{"compound": "clean Si(001)-(2×1) surface, ε_xx = ε_yy = −1.5%", "system": "reaction Bi (adatom) + Si (top layer) → Bi (top layer) + Si (adatom) (incorporation of an adatom), periodic surface cell, 2.29 nm²", "method": "r²SCAN+rVV10", "mean length of the Bi atom's bonds to the host (as an adatom) [Å]": 2.67, "mean length of the Bi atom's bonds to the host (in the top layer) [Å]": 2.70}
{"compound": "c(4×4)β reconstruction of clean GaAs(001)", "system": "neutral Bi atom on As's site, periodic surface cell, 1.28 nm²", "method": "r²SCAN+rVV10", "mean length of the Bi atom's bonds to the host (in the top atomic layer) [Å]": 2.78, "mean length of the Bi atom's bonds to the host (in the second atomic layer (a fourfold site next to two anions)) [Å]": 2.75, "mean length of the Bi atom's bonds to the host (in the second atomic layer (a threefold site next to one anion)) [Å]": 2.75, "mean length of the Bi atom's bonds to the host (in the fourth atomic layer) [Å]": 2.68, "mean length of the Bi atom's bonds to the host (in the sixth atomic layer) [Å]": 2.64, "mean length of the Bi atom's bonds to the host (in the eighth atomic layer) [Å]": 2.64}